Simulation summary

compound & symmetry & theory & result \\
\hline
Sb3AsN12 & R3m & rMS-RPBEl & calculated band gap E_g 0.35 eV \\
ZnGeN2 & R-3m & PET-OMAD-S (machine-learned potential) & ΔE_f 0.60 eV/atom \\